## InGaZnO$_4$ in a low-density amorphous state at 4.75 g/cm³, In atom (neighbours O at 2.07, 2.07, 2.12, 2.20 and 2.26 Å; nearest metal Zn at 2.78 Å; 2.59 Å from the defect) at an O vacancy (charge +1; the missing O was bonded to 2 In, 1 Ga and 1 Zn; nearest metals Ga at 2.1 Å, In at 2.1 Å, Zn at 2.6 Å, In at 2.6 Å and Zn at 3.5 Å)
DFT (r2SCAN) results
remark: a learned potential made the glass; this form is never the stable one in HSE06
l = 0 component of the spin population in the atom's PAW augmentation sphere: 0.003 electrons
p component of the local spin magnetization in the PAW sphere: 0.000 electrons
d component of the site-projected spin magnetisation (PAW sphere): 0.001 electrons

## amorphous-phase Ga$_2$O$_3$, Ga atom (neighbours O at 1.83, 1.85, 1.86 and 1.87 Å; nearest metal Ga at 3.09 Å; 4.55 Å from the defect) at an O vacancy (charge +1; the missing O was bonded to 3 Ga; nearest metals Ga at 1.6 Å, Ga at 1.9 Å, Ga at 2.3 Å, Ga at 3.0 Å and Ga at 3.7 Å)
HSE06 on r²SCAN geometries results
remark: a learned potential made the glass; this form is never the stable one in HSE06
l = 0 component of the spin population in the atom's PAW augmentation sphere: 0.002 electrons
p component of the local spin magnetization in the PAW sphere: 0.003 electrons
d component of the site-projected spin magnetisation (PAW sphere): 0.001 electrons

## a-InGaZnO (In:Ga:Zn = 3:1:1), H atom (neighbours Zn at 1.70 Å (which has 4 O), Zn at 2.04 Å (4 O); nearest O at 2.28 and 2.31 Å) with the most spin in its sphere at interstitial H (charge 0; as H on metal; nearest metals Zn at 1.7 Å, Zn at 2.0 Å, In at 2.9 Å, In at 3.0 Å and In at 3.2 Å)
DFT (r2SCAN) results
remark: a learned potential made the glass; the structure isn't a minimum in HSE06; this form is never the stable one in HSE06
l = 0 component of the spin population in the atom's PAW augmentation sphere: 0.240 electrons

## a-InGaZnO (In:Ga:Zn = 1:3:6), Ga atom (neighbours O at 1.82, 1.83, 1.87 and 1.87 Å; nearest metal Ga at 2.95 Å; 2.91 Å from the defect) at interstitial H (charge 0; as H on metal; nearest metals Zn at 1.8 Å, Zn at 1.8 Å, Ga at 2.9 Å, Ga at 2.9 Å and Zn at 3.2 Å)
DFT (r2SCAN) results
remark: a learned potential made the glass; the structure isn't a minimum in HSE06; this form is never the stable one in HSE06
l = 0 component of the spin population in the atom's PAW augmentation sphere: -0.001 electrons
p component of the local spin magnetization in the PAW sphere: -0.002 electrons
d component of the site-projected spin magnetisation (PAW sphere): 0.000 electrons

## a-InGaZnO (In:Ga:Zn = 5:1:6), Ga atom (neighbours O at 1.86, 1.87 and 1.88 Å; nearest metal Zn at 2.79 Å; 1.86 Å from the defect) with the most spin in its sphere at an O vacancy (charge +1; the missing O was bonded to 1 In, 1 Ga and 1 Zn; nearest metals Zn at 1.7 Å, Ga at 1.9 Å, In at 2.7 Å, Zn at 3.3 Å and Zn at 3.3 Å)
LAK on r²SCAN geometries results
remark: a learned potential made the glass; it may ionize in a larger cell; this form is never the stable one in HSE06
l = 0 component of the spin population in the atom's PAW augmentation sphere: 0.081 electrons
p component of the local spin magnetization in the PAW sphere: 0.088 electrons
d component of the site-projected spin magnetisation (PAW sphere): 0.007 electrons

## amorphous InZnO_x (In/Zn = 2/1), In atom (neighbours O at 2.09, 2.11, 2.16, 2.20 and 2.25 Å; nearest metal In at 3.20 Å; 3.62 Å from the defect) at an O vacancy holding one H (charge 0; as H on metal; the missing O was bonded to 3 In; nearest metals In at 2.0 Å, In at 2.0 Å, In at 2.7 Å, In at 3.4 Å and In at 3.5 Å)
LAK on r²SCAN geometries results
remark: a learned potential made the glass; it may ionize in a larger cell; this form is never the stable one in HSE06
l = 0 component of the spin population in the atom's PAW augmentation sphere: 0.002 electrons
p component of the local spin magnetization in the PAW sphere: 0.001 electrons
d component of the site-projected spin magnetisation (PAW sphere): 0.001 electrons

## amorphous In-Ga-Zn oxide (In:Ga:Zn = 2:1:3), In atom (neighbours O at 2.08, 2.08, 2.12, 2.15 and 2.33 Å; nearest metal Ga at 3.00 Å; 4.99 Å from the defect) at an O vacancy (charge +1; the missing O was bonded to 1 In and 2 Zn; nearest metals Zn at 1.5 Å, In at 2.0 Å, Zn at 2.6 Å, Zn at 3.3 Å and Zn at 3.4 Å)
DFT (r2SCAN) results
remark: a learned potential made the glass; it may ionize in a larger cell; this form is never the stable one in HSE06
l = 0 component of the spin population in the atom's PAW augmentation sphere: 0.003 electrons
p component of the local spin magnetization in the PAW sphere: 0.001 electrons
d component of the site-projected spin magnetisation (PAW sphere): 0.000 electrons

## a-InGaZnO (In:Ga:Zn = 1:1:4), H atom (neighbours Zn at 1.64 Å (which has 3 O), Zn at 1.78 Å (4 O); nearest O at 2.73 and 2.73 Å) at an O vacancy holding one H (charge 0; as H on metal; the missing O was bonded to 1 Ga and 2 Zn; nearest metals Ga at 1.8 Å, Zn at 1.9 Å, Zn at 2.1 Å, Zn at 3.2 Å and Zn at 3.2 Å)
DFT (r2SCAN) results
remark: a learned potential made the glass; this form is never the stable one in HSE06
l = 0 component of the spin population in the atom's PAW augmentation sphere: 0.021 electrons

## amorphous InZnO_x (In/Zn = 1/3), In atom (neighbours O at 2.03, 2.11, 2.15, 2.20 and 2.31 Å; H at 2.35 Å; nearest metal Zn at 2.85 Å; 2.35 Å from the defect) at interstitial H (charge 0; as H on metal; nearest metals Zn at 1.8 Å, Zn at 2.0 Å, In at 2.3 Å, In at 3.0 Å and Zn at 3.1 Å)
LAK on r²SCAN geometries results
remark: a learned potential made the glass; the structure isn't a minimum in HSE06; this form is never the stable one in HSE06
l = 0 component of the spin population in the atom's PAW augmentation sphere: -0.003 electrons
p component of the local spin magnetization in the PAW sphere: -0.004 electrons
d component of the site-projected spin magnetisation (PAW sphere): 0.003 electrons

## amorphous Ga-Zn oxide (Ga:Zn = 1:1), O atom (neighbours Ga at 1.85 Å (which has 4 O), Zn at 2.02 Å (4 O), Zn at 2.05 Å (4 O), Zn at 2.15 Å (5 O); 2.3 Å from the defect) at interstitial H (charge 0; as H on metal; nearest metals Zn at 1.8 Å, Zn at 1.9 Å, Ga at 2.5 Å, Ga at 3.2 Å and Zn at 3.5 Å)
LAK on r²SCAN geometries results
remark: a learned potential made the glass; the structure isn't a minimum in HSE06; this form is never the stable one in HSE06
l = 0 component of the spin population in the atom's PAW augmentation sphere: 0.007 electrons
p component of the local spin magnetization in the PAW sphere: 0.162 electrons

## amorphous In-Ga-Zn oxide (In:Ga:Zn = 2:3:1), In atom (neighbours O at 2.08, 2.09, 2.16 and 2.22 Å; nearest metal Ga at 2.95 Å; 2.04 Å from the defect) with the most spin in its sphere at an O vacancy (charge +1; the missing O was bonded to 3 In; nearest metals In at 2.0 Å, In at 2.1 Å, In at 2.5 Å, Zn at 3.4 Å and Ga at 3.5 Å)
DFT (r2SCAN) results
remark: a learned potential made the glass; this form is never the stable one in HSE06
l = 0 component of the spin population in the atom's PAW augmentation sphere: 0.083 electrons
p component of the local spin magnetization in the PAW sphere: 0.056 electrons
d component of the site-projected spin magnetisation (PAW sphere): 0.007 electrons

## a-InGaZnO (In:Ga:Zn = 1:3:2), In atom (neighbours O at 2.08, 2.13 and 2.13 Å; nearest metal Ga at 3.01 Å; 1.65 Å from the defect) with the most spin in its sphere at an O vacancy (charge +1; the missing O was bonded to 2 In, 1 Ga and 1 Zn; nearest metals In at 1.7 Å, Ga at 1.8 Å, Zn at 2.6 Å, In at 2.6 Å and Ga at 3.7 Å)
HSE06 on r²SCAN geometries results
remark: a learned potential made the glass; this form is never the stable one in HSE06
l = 0 component of the spin population in the atom's PAW augmentation sphere: 0.114 electrons
p component of the local spin magnetization in the PAW sphere: 0.088 electrons
d component of the site-projected spin magnetisation (PAW sphere): 0.009 electrons

## amorphous Ga-Zn oxide (Ga:Zn = 1:5), Zn atom (neighbours O at 1.88, 1.93 and 1.98 Å; H at 1.59 Å; nearest metal Ga at 2.97 Å; 1.59 Å from the defect) at interstitial H (charge 0; as H on metal; nearest metals Zn at 1.6 Å, Zn at 1.7 Å, Zn at 2.6 Å, Zn at 2.7 Å and Ga at 3.3 Å)
HSE06 on r²SCAN geometries results
remark: a learned potential made the glass; the structure isn't a minimum in HSE06; this form is never the stable one in HSE06
l = 0 component of the spin population in the atom's PAW augmentation sphere: 0.002 electrons
p component of the local spin magnetization in the PAW sphere: 0.019 electrons
d component of the site-projected spin magnetisation (PAW sphere): 0.074 electrons

## a-InGaZnO (In:Ga:Zn = 1:2:1), O atom (neighbours Ga at 2.02 Å (which has 5 O), Zn at 2.05 Å (4 O), In at 2.14 Å (6 O), Zn at 2.15 Å (5 O); 2.64 Å from the defect) at interstitial H (charge 0; as H on metal; nearest metals Zn at 1.8 Å, Ga at 2.2 Å, In at 3.2 Å, In at 3.3 Å and Ga at 3.3 Å)
HSE06 on r²SCAN geometries results
remark: a learned potential made the glass; the structure isn't a minimum in HSE06; this form is never the stable one in HSE06
l = 0 component of the spin population in the atom's PAW augmentation sphere: 0.002 electrons
p component of the local spin magnetization in the PAW sphere: 0.057 electrons

## amorphous Ga-Zn oxide (Ga:Zn = 1:2), O atom (neighbours Zn at 1.98 Å (which has 4 O), Ga at 2.00 Å (3 O), Zn at 2.06 Å (4 O), Zn at 2.31 Å (4 O); 4.35 Å from the defect) at an O vacancy holding one H (charge 0; as H on metal; the missing O was bonded to 1 Ga and 3 Zn; nearest metals Zn at 1.7 Å, Zn at 1.9 Å, Zn at 2.3 Å, Ga at 2.7 Å and Zn at 3.3 Å)
DFT (r2SCAN) results
remark: a learned potential made the glass; this form is never the stable one in HSE06
l = 0 component of the spin population in the atom's PAW augmentation sphere: 0.016 electrons
p component of the local spin magnetization in the PAW sphere: 0.089 electrons

## amorphous GaZnO_x (Ga/Zn = 2/1), O atom (neighbours Ga at 1.85 Å (which has 4 O), Ga at 1.88 Å (3 O), Zn at 1.98 Å (4 O); 2.8 Å from the defect) at an O vacancy (charge +1; the missing O was bonded to 3 Ga; nearest metals Ga at 1.6 Å, Ga at 1.9 Å, Ga at 2.1 Å, Zn at 3.2 Å and Ga at 3.2 Å)
LAK on r²SCAN geometries results
remark: a learned potential made the glass; this form is never the stable one in HSE06
l = 0 component of the spin population in the atom's PAW augmentation sphere: 0.007 electrons
p component of the local spin magnetization in the PAW sphere: 0.071 electrons